Simulation summary

Within BEEF-vdW, tetragonal InAlZn$_2$ (P4/mmm, no. 123) is found to have a bulk modulus B$_0$ of 46 GPa.
orthorhombic Cs$_2$AgAs (Cmcm, no. 63) was studied in GGA-PBEsol, where its bulk modulus B$_0$ equals 18 GPa.
hexagonal NbTiSi (P-62m, no. 189) was studied in PET-OMat-S (machine-learned potential), where its bulk modulus B$_0$ equals 163 GPa.
Within GGA-PBEsol, trigonal MoNbCSn (P-3m1, no. 164) is found to have a bulk modulus B$_0$ of 188 GPa.
Within GGA-PBEsol, ZnAgSb (P4/nmm) is found to have a bulk modulus B$_0$ of 75 GPa.
Within HSE06, SrPt3Si2 (P6/mmm) is found to have a bulk modulus B$_0$ of 152 GPa.
Ti2Ir3RhSn2 (C222) was studied in GGA-PBEsol, where its bulk modulus B$_0$ equals 231 GPa.
tetragonal V$_2$MnFeRu$_4$ (I4/mmm, no. 139) was studied in PET-OMat-S (machine-learned potential), where its bulk modulus B$_0$ equals 221 GPa.
Measurements on B (β, R-3m) find a bulk modulus of 185 GPa (fit to 10 GPa, neutron diffraction). Within r²SCAN, α-B (R-3m) (at 5 GPa) is found to have a bulk modulus B$_0$ of 234 GPa.
tetragonal OsPt$_4$ (I4/m, no. 87) was studied in HSE06, where its bulk modulus B$_0$ equals 315 GPa.
tetragonal CuAu$_2$In (P4/mmm, no. 123) was studied in r²SCAN, where its bulk modulus B$_0$ equals 128 GPa.
Within PET-OMAD-S (machine-learned potential), Sr2BaPbTe4 (P2/m) is found to have a bulk modulus B$_0$ of 36 GPa.